First-principles data

PBEsol run on Ga3BN3P in P3m1, neutral missing P atom, 32 atoms per supercell, pure elements as reference finished: defect formation enthalpy ΔHf = 3.91 eV
PBEsol run on layered LiRhO2 in R-3m, (11-20) surface plane, 4.6 Å thin film finished: γ_surf = 2.16 J m⁻²